DFT results

1. amorphous InGaZnO4, O atom (bonded to 1 In, 1 Ga and 2 Zn; 2.87 Å from the defect) at an O vacancy (charge +2; the missing O was bonded to 1 In, 1 Ga and 2 Zn; nearest metals Zn at 2.2 Å, Zn at 2.4 Å, In at 2.4 Å, Ga at 3.0 Å and In at 3.6 Å): LAK on r²SCAN geometries (remark: such values missed their lab check; a learned potential made the glass; includes a lasting rearrangement of the glass) ¹⁷O C_Q 2.45 MHz
2. amorphous In-Ga-Zn-O (In:Ga:Zn = 1:2:1), O atom (bonded to 3 Ga; to 2 Ga and 1 Zn without the defect; 2.36 Å from the defect) at interstitial H (charge -1; as a hydroxyl; nearest metals Ga at 2.3 Å, In at 2.4 Å, Ga at 2.6 Å, Zn at 2.6 Å and In at 2.6 Å): HSE06 on r²SCAN geometries (remark: such values missed their lab check; a learned potential made the glass; metals trap two of the electrons, and in HSE06 such forms are almost never as stable as charge +1; includes a lasting rearrangement of the glass) ¹⁷O C_Q 4.11 MHz
3. Ga-Zn-O in the amorphous phase (Ga:Zn at. ratio 1:1), O atom (bonded to 3 Ga; to 4 Ga without the defect; 3.29 Å from the defect) at an O vacancy (charge +2; the missing O was bonded to 1 Ga and 2 Zn; nearest metals Ga at 1.8 Å, Zn at 2.1 Å, Zn at 2.2 Å, Ga at 3.2 Å and Zn at 3.5 Å): LAK on r²SCAN geometries (remark: such values missed their lab check; a learned potential made the glass) ¹⁷O C_Q 4.33 MHz
4. amorphous In-Ga-Zn-O (In:Ga:Zn = 1:3:6), O atom (bonded to 1 In, 1 Ga and 1 Zn at 1.87 to 2.12 Å), non-defective cell, melt-quench realization 1: HSE06 on r²SCAN geometries (remark: such values missed their lab check; a learned potential made the glass) ¹⁷O C_Q 4.72 MHz
5. amorphous In-Ga-Zn oxide (In:Ga:Zn = 2:2:1), O atom (bonded to 3 In and 1 Ga; 4.00 Å from the defect) at interstitial H (charge -1; as a hydroxyl; nearest metals Ga at 2.4 Å, In at 2.4 Å, Zn at 2.5 Å, Zn at 2.7 Å and In at 3.1 Å): r2SCAN meta-GGA (remark: such values missed their lab check; a learned potential made the glass; metals trap two of the electrons, and in HSE06 such forms are almost never as stable as charge +1; includes a lasting rearrangement of the glass) ¹⁷O C_Q -2.88 MHz, η (EFG) 0.30
6. amorphous In-Ga-Zn-O (In:Ga:Zn = 4:2:3), O atom (bonded to 2 In and 2 Ga; 2.77 Å from the defect) at an O vacancy holding one H (charge +1; as H on metal; the missing O was bonded to 3 In and 1 Zn; nearest metals In at 2.1 Å, In at 2.3 Å, Zn at 2.3 Å, In at 2.4 Å and Zn at 3.2 Å): LAK on r²SCAN geometries (remark: such values missed their lab check; a learned potential made the glass) ¹⁷O C_Q 1.84 MHz
7. amorphous In-Ga-Zn oxide (In:Ga:Zn = 2:1:1), O atom (of a hydroxyl; neighbours Zn at 1.92 Å (which has 4 O), In at 2.28 Å (6 O), In at 2.33 Å (5 O); H at 0.991 Å; 0.99 Å from the defect) at interstitial H (charge -1; as a hydroxyl; nearest metals Zn at 2.4 Å, Zn at 2.5 Å, In at 2.6 Å, In at 2.8 Å and In at 3.0 Å): LAK on r²SCAN geometries (remark: such values missed their lab check; a learned potential made the glass; metals trap two of the electrons, and in HSE06 such forms are almost never as stable as charge +1) ¹⁷O C_Q -4.48 MHz, η (EFG) 0.68
8. amorphous In-Ga-Zn oxide (In:Ga:Zn = 3:1:1), O atom (bonded to 3 In and 1 Ga at 2.00 to 2.34 Å), defect-free, quenched sample 4: HSE06 on r²SCAN geometries (remark: such values missed their lab check; a learned potential made the glass; the sign means little, as η is near 1) ¹⁷O C_Q -1.07 MHz
9. In-Zn-O in the amorphous phase (In:Zn at. ratio 1:3), O atom (bonded to 1 In and 3 Zn; 1.89 Å from the defect) at an O vacancy (charge +2; the missing O was bonded to 1 In and 3 Zn; nearest metals Zn at 2.0 Å, Zn at 2.3 Å, In at 2.6 Å, Zn at 2.7 Å and Zn at 3.3 Å): HSE06 on r²SCAN geometries (remark: such values missed their lab check; a learned potential made the glass) ¹⁷O C_Q 2.32 MHz
10. amorphous In2O3, O atom (bonded to 4 In; 2.63 Å from the defect) at interstitial H (charge -1; as a hydroxyl; nearest metals In at 2.6 Å, In at 2.7 Å, In at 2.8 Å, In at 2.9 Å and In at 3.0 Å): HSE06 on r²SCAN geometries (remark: such values missed their lab check; a learned potential made the glass; metals trap two of the electrons, and in HSE06 such forms are almost never as stable as charge +1; includes a lasting rearrangement of the glass) ¹⁷O C_Q -2.73 MHz
11. amorphous In-Ga-Zn-O (In:Ga:Zn = 5:1:3), O atom (bonded to 1 In and 2 Zn; 2.58 Å from the defect) at an O vacancy (charge +2; the missing O was bonded to 1 In, 1 Ga and 2 Zn; nearest metals Zn at 2.0 Å, Zn at 2.3 Å, In at 2.6 Å, Ga at 2.9 Å and Ga at 3.2 Å): HSE06 on r²SCAN geometries (remark: such values missed their lab check; a learned potential made the glass; includes a lasting rearrangement of the glass) ¹⁷O C_Q 4.75 MHz
12. In-Ga-O in the amorphous phase (In:Ga at. ratio 1:2), O atom (bonded to 1 In and 2 Ga; 2.47 Å from the defect) at interstitial H (charge -1; as H on metal; nearest metals In at 1.9 Å, In at 1.9 Å, Ga at 2.7 Å, Ga at 2.8 Å and Ga at 3.3 Å): LAK on r²SCAN geometries (remark: such values missed their lab check; a learned potential made the glass; usually not the lowest form at this charge) ¹⁷O C_Q 5.10 MHz
13. In-Ga-O in the amorphous phase (In:Ga at. ratio 3:1), O atom (bonded to 4 In; to 3 In without the defect; 2.84 Å from the defect) at interstitial H (charge -1; as H on metal; nearest metals In at 1.8 Å, In at 2.0 Å, Ga at 3.3 Å, Ga at 3.4 Å and Ga at 3.5 Å): LAK on r²SCAN geometries (remark: such values missed their lab check; a learned potential made the glass; usually not the lowest form at this charge; includes a lasting rearrangement of the glass) ¹⁷O C_Q -1.49 MHz